Computed values

With r2SCAN+rVV10, we obtain for zirconium tritelluride (10-1) (P21/m) on a zinc aluminate (110) (Fd-3m) substrate, fit 4 a shortest nearest-neighbour distance across the interface of 2.11 Å and an interface dipole potential of 0.212 eV. With r2SCAN+rVV10, we obtain for P4/mbm Ta3B2(100) on Pnma SrCO3(001) a shortest nearest-neighbour distance across the interface of 2.20 Å and an interface dipole potential of 3.34 eV. With r2SCAN+rVV10, we obtain for ThIr5(10-10) (P6/mmm) on a digallium pentatelluride (121) (I4/m) substrate a shortest nearest-neighbour distance across the interface of 2.48 Å and an interface dipole potential of -1.23 eV. Calculations on neodymium(0001) (P63/mmc) on a barium hexafluorostannate (11-20) (R-3) substrate with r2SCAN+rVV10 yield a shortest nearest-neighbour distance across the interface of 2.25 Å and an interface dipole potential of -0.723 eV. With r2SCAN+rVV10, we obtain for Fm-3m SrSe(100) on Fd-3m Si(100) a shortest nearest-neighbour distance across the interface of 2.47 Å and an interface dipole potential of -1.94 eV. Calculations on Fm-3m Au(110) on Ia-3 La2O3(110) with r2SCAN+rVV10 yield a shortest nearest-neighbour distance across the interface of 2.20 Å and an interface dipole potential of 2.71 eV. With r2SCAN+rVV10, we obtain for copper(111) (Fm-3m) on a disilicon dinitride oxide (010) (Cmc21) substrate, fit 2 a shortest nearest-neighbour distance across the interface of 2.09 Å and an interface dipole potential of -0.425 eV. With r2SCAN+rVV10, we obtain for cobalt monoboride (210) (Pnma) on a carbon(100) (Fd-3m) substrate a shortest nearest-neighbour distance across the interface of 1.58 Å. With r2SCAN+rVV10, we obtain for Ti2AlN(0001) (P63/mmc) on a Bi2TeO5(100) (Aem2) substrate a shortest nearest-neighbour distance across the interface of 1.92 Å and an interface dipole potential of 0.127 eV. Calculations on aluminum(100) (Fm-3m) on a rubidium sulfide (111) (Fm-3m) substrate, fit 2 with r2SCAN+rVV10 yield a shortest nearest-neighbour distance across the interface of 3.76 Å and an interface dipole potential of 1.38 eV. Calculations on Fm-3m Au(111) on I4/mmm Ba2HfS4(001) with r2SCAN+rVV10 yield a shortest nearest-neighbour distance across the interface of 2.58 Å and an interface dipole potential of 1.98 eV. Calculations on tungsten(110) (Im-3m) on a Ba4Sb2O(001) (I4/mmm) substrate, fit 2 with r2SCAN+rVV10 yield a shortest nearest-neighbour distance across the interface of 2.89 Å and an interface dipole potential of 2.66 eV.